Calculated properties

gaseous SiH(NCO), name: hydrido(isocyanato)silicon / G0W0@ωB97X-D3(BJ)//ωB97X-D3(BJ) (remark: not checked against measurements) / EB of occupied level 7 (numbered from the HOMO, degenerate levels grouped) 20.1 eV / EB of occupied level 8 (numbered from the HOMO, degenerate levels grouped) 29.2 eV / EB of occupied level 9 (numbered from the HOMO, degenerate levels grouped) 34.3 eV
(0001)-oriented wurtzite Ga0.67Sc0.33N between shorted (110)-oriented tungsten electrodes, 8 cation planes thick, ordered alloy with zigzag chains of the rarer cation, bcc W strained to fit the film, single domain, at the interface that the polarization points toward / r2SCAN+rVV10 (remark: not checked against measurements; an interface reacted) / Sc(film)–W(electrode) contacts per unit interface area 16.4 per nm² / min. contact length (film Sc to electrode W) 2.80 Å / avg. contact length, film Sc to electrode W 3.51 Å
reaction CO2* → CO* + O* on Si-terminated tetragonal MoSi2(112) precovered with 9.7 CO per nm², 1.24 nm² of surface per periodic cell / r2SCAN+rVV10//rev-vdW-DF2 (remark: the same calculation in rev-vdW-DF2 missed its lab check on clean surfaces' barriers; the surface itself rearranges; the layer rearranges into a lower form than its reference; an adsorbed state may be short-lived; the layer has a lower arrangement that the search missed; the layer rearranges into a higher form than its reference, and a lower one may exist; may include a further rebuilding of the surface; the products may have a lower form, or attract; the top lies below the separated reactants or products) / reverse activation energy relative to the separately adsorbed products -0.13 eV
α-alumina in No. 167, Se_O defect, charge +1, spin 1/2, about C2 symmetry, nucleus: O with 4 Al at 1.83 to 2.11 Å, 2.77 Å from the atom with the most spin, mean of 2 alike / DD-PBE0 on HSE06 geometries (remark: this charge is never the stable one) / isotropic ¹⁷O HFCC -6.11 MHz / electron–nuclear dipolar coupling constant T for ¹⁷O (A∥ = A_iso + 2T) -2.57 MHz / ¹⁷O nuclear quadrupole coupling e²Qq/h 2.46 MHz / ∫(ρ↑ − ρ↓) dV over the atom's Voronoi cell 0.013 electrons
elementary reaction cyclo[C(CH3)(SiI2)CHCHCHCH]_ads → cyclo[C(CH3)(SiI)CHCHCHCH]_ads + I_ads over Si-terminated ZrSi2(021) (axis setting c < a < b) / harmonic transition-state theory on RPBE//rev-vdW-DF2 (remark: the saddle has no imaginary mode on a rigid slab; the barrier may be too low, as DFT didn't follow the whole path) / 200 °C forward rate constant, log10(k/s⁻¹) 12.4 / 300 °C forward rate constant, log10(k/s⁻¹) 12.5 / 400 °C forward rate constant, log10(k/s⁻¹) 12.5 / log10 of the reverse rate constant in s⁻¹ at 300 °C, per site at unit coverages 1.3
IrO2 (iridium oxide) in No. 136, Os_O defect / optB86b-vdW on r2SCAN geometries (remark: not checked against measurements) / E_sol(Os) vs. bulk Os and O2 7.27 eV
the reaction Rh(hfac)(CO)2* → Rh(CO)2* + hfac* on Rh(100), hfac: hexafluoroacetylacetonate / RPBE//rev-vdW-DF2 (remark: this method puts whole depositions too far uphill) / ΔEr (each adsorbed species calculated separately) -0.17 eV
C2H4 on clean In0.5Ga0.5As(110), undissociated, 0.69 molecules/nm² / ωB97M-V//r2SCAN+rVV10 (remark: the same calculation in r2SCAN+rVV10 missed its lab check; the alloy is an ordered stand-in) / binding energy to the surface (negative if bound) -0.61 eV
amorphous InGaZnO4 of low density (5.24 g/cm³), metal with a share of the trapped electrons at interstitial H (charge -1; with two electrons trapped on metals) / LAK on r2SCAN geometries (remark: such values missed their lab check; a learned potential made the glass; some sites may ionize in a larger cell; most sites include a lasting rearrangement of the glass; most sites are probably less stable than at charge +1) / mean absolute ⁶⁷Zn quadrupolar coupling constant C_Q over 5 sites where that atom is Zn 25.1 MHz / minimum absolute nuclear quadrupole coupling constant C_Q of zinc-67 among 5 sites where that atom is zinc 10.7 MHz / maximum magnitude of the ⁶⁷Zn quadrupolar coupling constant C_Q over 5 sites where that atom is Zn 42.4 MHz / 1σ spread in the magnitude of C_Q(⁶⁷Zn) across 5 Zn sites 11.8 MHz
the transition state of the gas-phase protolysis Ta((CH3)3CN)(N(CH3)2)3 + CH3CH(CH3)OH → Ta(CH3CH(CH3)O)((CH3)3CN)(N(CH3)2)2 + HN(CH3)2, singlet path / ωB97X-D3(BJ) / forming H–N bond length 1.41 Å / Mayer bond order of the forming H-N bond 0.31
baddeleyite (zirconia), V_O–Nb_Zr, charge 0, spin 1/2, on the O site with 4 Zr at a mean 2.21 Å, about C1 symmetry, nucleus: Nb with 6 O at 2.04 to 2.26 Å, part of the defect and with the most spin / DD-PBE0 on HSE06 geometries (remark: not checked against measurements) / ⁹³Nb quadrupole coupling constant e²Qq/h -91.1 MHz
decomposition of SiH3N(CH3)2* to N(CH3)2* + SiH3* on acac-covered Co/Si-terminated CoSi(100) at 2.6 acac/nm², 1.56 nm² cell, acac: acetylacetonate / optB88-vdW//rev-vdW-DF2 (remark: the same calculation in rev-vdW-DF2 missed its lab check on clean surfaces' barriers; only an estimate, as no saddle converged; it binds differently on the clean surface; the clean surface's cell may differ in width) / ΔEa,app (covered − clean), with gas-phase reference states 1.89 eV
monoclinic HfO2 in P21/c, vanadium (V, which isn't a vacancy) on Hf's site, charge -2, spin 3/2, about C1 symmetry, nucleus: O with 3 Hf at 2.09 to 2.19 Å and 1 V at 2.20 Å, 2.2 Å from the atom with the most spin / DD-PBE0 on HSE06 geometries / isotropic ¹⁷O HFCC 1.59 MHz / electron–nuclear dipolar coupling constant T for ¹⁷O (A∥ = A_iso + 2T) 0.31 MHz / ¹⁷O nuclear quadrupole coupling e²Qq/h -0.74 MHz / ∫(ρ↑ − ρ↓) dV over the atom's Voronoi cell 0.032 electrons
β-Si3N4(10-10) with 4.5 NH2 and 4.5 NH per nm², band of the twist of NH2 bonded to Hf and Si (mixed with the wag of NH2 bonded to Hf and Si; rock of CH3 bonded to N; one mode per cell) at the reacting site after the step N-H* + Hf(NMe2)4 → N-Hf(NMe2)3* + HNMe2, 1.3 nm² cell / rev-vdW-DF2 (remark: such values missed their lab check in r2SCAN+rVV10; the product may have lower forms) / harmonic frequency 1063 cm^-1
amorphous GaZnO_x (Ga/Zn = 5/1), O atom (bonded to 3 Ga; 2.89 Å from the defect) (the lower in coupling of 2 such) at interstitial H (charge -1; as a hydroxyl; nearest metals Ga at 2.3 Å, Zn at 2.4 Å, Ga at 2.6 Å, Ga at 3.1 Å and Zn at 3.2 Å) / LAK on r2SCAN geometries (remark: such values missed their lab check; a learned potential made the glass; metals trap two of the electrons) / ¹⁷O QCC (C_Q) 5.04 MHz
bare Ru(0001), surface Ru atom (bonded to 9 Ru, and to 2 C of the adsorbate; level with the adsorbate-free surface's top heavy atom; one of 3 alike) beside intact adsorbed NiCp2, coverage 0.99 per nm² / r2SCAN on r2SCAN+rVV10 geometries (remark: partly dissociated, with a bond stretched by over 18%) / ground-state q_Bader(Ru) 0.10 e / Bader charge of Ru with the core hole (hole charge included) -0.21 e
gas-phase conversion of Al(CH3)(NH2)2 to Al(NH2)3 via protonolysis by NH3 with release of CH4 / ωB97X-D3(BJ) / activation entropy at 298 K and 1 bar relative to the separated reactants on the singlet surface -147.8 J/(mol K) / ZPE contribution to ΔH‡ relative to the separated reactants on the singlet surface -3.7 kJ mol⁻¹
bare (111) surface of cubic bixbyite In2O3, O atom (bonded to H and C, and to In of the surface; donating an H bond to O) of intact adsorbed EtOH, areal coverage of 0.56 per square nanometer / r2SCAN ΔSCF on r2SCAN+rVV10 geometries / O 1s core-level binding energy (CLBE, from the surface's pre-adsorption vacuum level, aligned to one measured peak) 538.06 eV / O 1s core-level shift with respect to the substrate line 3.12 eV / initial-state term of ΔEB(O 1s) relative to the substrate line 1.43 eV / screening component of the substrate-referenced oxygen 1s binding-energy shift 1.69 eV
V_N–H complex near the Si3N4/polar GaN interface, N-face (000-1) GaN/a-Si3N4 interface 2, 1.4 Å into the Si3N4 / r²SCAN (remark: one site in one model; not checked against measurements) / dissociation energy for release of a free H atom, defect charge q = 0 in both initial and final states 3.65 eV / H removal energy referenced to the free atom at EF = Ev + Eg of GaN (positive if bound) 2.92 eV
bare Mo(110), Si atom (bonded to H and Cl, and to 3 Mo of the surface) of intact adsorbed SiH3Cl, coverage 0.89 per nm² / PBEsol ΔSCF on r2SCAN+rVV10 geometries (remark: not checked against measurements; at best metastable, as a reacted form is lower) / ΔBE(Si 2p3/2) vs. Si bonded to 3 H and Cl in SiH3Cl(g) (adsorbate-free surface work function added) -2.55 eV
amorphous 1:2:1 indium-gallium-zinc oxide, Zn atom (bonded to 4 O; 1.90 Å from the defect) at an O vacancy holding one H (charge +1; as H on metal; the missing O was bonded to 1 In and 2 Zn; nearest metals Zn at 1.9 Å, In at 1.9 Å, Zn at 1.9 Å, Ga at 3.5 Å and Ga at 3.7 Å) / r²SCAN (remark: such values missed their lab check; a learned potential made the glass; includes a lasting rearrangement of the glass) / ⁶⁷Zn C_Q -26.3 MHz / asymmetry parameter of the nuclear quadrupole interaction 0.54
gaseous MoCp2Cl, name: chlorobis(cyclopentadienyl)molybdenum / G0W0@ωB97X-D3(BJ)//ωB97X-D3(BJ) (remark: not checked against measurements) / EB of occupied level 13 (numbered from the HOMO, degenerate levels grouped) 14.0 eV / EB of occupied level 14 (numbered from the HOMO, degenerate levels grouped) 14.1 eV / EB of occupied level 15 (numbered from the HOMO, degenerate levels grouped) 14.3 eV / EB of occupied level 16 (numbered from the HOMO, degenerate levels grouped) 17.8 eV / EB of occupied level 17 (numbered from the HOMO, degenerate levels grouped) 18.2 eV / EB of occupied level 18 (numbered from the HOMO, degenerate levels grouped) 18.5 eV
WSi2 (tungsten disilicide) in No. 139, isolated 1.14 nm thick (110) slab, 5 atomic planes, ordered array of 5.6 H adatoms per nm² on the upper surface / RPBE on rescaled r2SCAN geometries (remark: not checked against measurements) / adsorption energy per H atom relative to ½ H2 (negative = bound, no ZPE) -0.39 eV
PH3 on clean tetragonal SrTiO3(001) with an outermost TiO2 layer, undissociated, 0.83 molecules/nm² / RPBE-D3//r2SCAN+rVV10 (remark: not checked against measurements; the real surface's reconstruction is left out) / binding energy to the surface (negative if bound) -0.59 eV